[r²SCAN] interstitial C near the interface of SiO2 on 4H-SiC(1-100), 0.1 Å into the amorphous SiO2 from interface 1, bonded to 1 C + 1 O + 1 Si at charge +2, bonded to 1 C + 3 Si at charge -2 (remark: one site in one model; includes a wider rearrangement of the stack; the same calculation in HSE06 missed its lab check): thermodynamic charge-state transition energy (+2/0) measured from the valence band top of 4H-SiC = 0.46 eV, thermodynamic charge-state transition energy (0/-1) measured from the valence band top of 4H-SiC = 2.41 eV